First-principles data

PBEsol+SOC run on MnS (P42/mnm) (remark: not the ground state) finished: net magnetic moment = 2.43 μB/atom
hybrid DFT (HSE06) run on AgCuCl6 (R-3), at 3 GPa (remark: doubtful) finished: computed smallest direct gap = 0.542 eV